First-principles data

compound	case	functional	remark	result
C6* (chain) → CCCC* + C2* on Ru(101̄5)	chain-C6: a chain of bare carbon atoms	optB88-vdW//rev-vdW-DF2	the same calculation in rev-vdW-DF2 missed its lab check	transition-state energy relative to the adsorbed reactant 0.92 eV
surface reaction CH₃CH₂CHC_ads → CH₃CHCHC_ads + H_ads on CoSi(100), Co/Si termination	-	RPBE//rev-vdW-DF2	-	transition-state energy relative to the adsorbed reactant 0.75 eV
reaction Ru(CH3NC(CH3)NCH2)* → Ru* + CH3NC(CH3)NCH2* on Ru/Si-terminated CsCl-type RuSi(110)	-	optB88-vdW//rev-vdW-DF2	the same calculation in rev-vdW-DF2 missed its lab check; the saddle is mainly another motion than the bond's breaking	transition-state energy relative to the adsorbed reactant 1.39 eV
reaction Ir(cod)(Cp)* → Ir(Cp)* + cod* on Ir(211)	cod: 1,5-cyclooctadiene	optB88-vdW//rev-vdW-DF2	the same calculation in rev-vdW-DF2 missed its lab check; a lower path, on which other bonds change too, may exist; only an estimate, as no saddle converged	transition-state energy relative to the adsorbed reactant 3.89 eV; Ea,app (from the gas-phase reactant) 1.65 eV
the reaction Mo((CH3)3CN)2* → Mo(CH3C(CH2)(CH3)N)((CH3)3CN)* + H* on Mo(321)	-	r²SCAN+rVV10//rev-vdW-DF2	the same calculation in rev-vdW-DF2 missed its lab check	transition-state energy relative to the adsorbed reactant 0.53 eV
the reaction cyclo[CH(SiCl3)CHCHCHCH]* → cyclo[CH(SiCl2)CHCHCHCH]* + Cl* on Si-terminated C54-TiSi2(111)	-	RPBE//rev-vdW-DF2	the reactant is unbound in this method, so this means little	transition-state energy relative to the adsorbed reactant 0.91 eV
fragmentation of adsorbed Ti(C₂H₄)(CH₃)Cl₂ into Ti(CH₃)Cl₂ and C₂H₄ adspecies on Al-terminated Al₃Ti(110)	-	rev-vdW-DF2	this method missed its lab check	transition-state energy relative to the adsorbed reactant 0.56 eV
reaction Al(iPr-amd)(CH3)* → Al(iPr-amd)* + CH3* on Al-terminated θ-CuAl2(001)	iPr-amd: N,N'-diisopropylacetamidinate	RPBE//rev-vdW-DF2	the top lies below the separated reactants or products	transition-state energy relative to the adsorbed reactant -0.05 eV